DFT results

Compound; Case; Method; Remark; 0 K formation energy E_form relative to wurtzite bulk (P63mc) and H2O(g) [meV per cation]
a free-standing (10-10) film of 6 cation layers cut from wurtzite (P63mc) ZnO; 2×1 cell, with 1 H2O taken up on each face per 34 Å² cell; LDA on r²SCAN+rVV10 geometries; not checked against measurements; 71.6
a free-standing (10-10) film of 6 cation layers cut from wurtzite (P63mc) GaN; 2×1 cell, with 2 H2O taken up on each face per 33 Å² cell; PBEsol on r²SCAN+rVV10 geometries; not checked against measurements; -84.9